DFT results

MnGe5Te6Se in No. 160, double counting: fixed, bands: r2scan, kelvin: 600 by r²SCAN+DMFT at 600 K with a fixed double counting -> resistivity change with the assumed scattering rate scaled by 0.1 51 %
iron monoaluminide in No. 123, j: 1.4, double counting: fixed, bands: r2scan, kelvin: 600 by r²SCAN+DMFT at 600 K with J = 1.4 eV and a fixed double counting -> resistivity change with the assumed scattering rate scaled by 0.1 15 %, DMFT-calculated S²/ρ in the PM phase at 600 K 0.1 μW/(cm K²), electronic contribution to the thermal conductivity of the paramagnetic phase at 600 K (DMFT) 11.9 W/m·K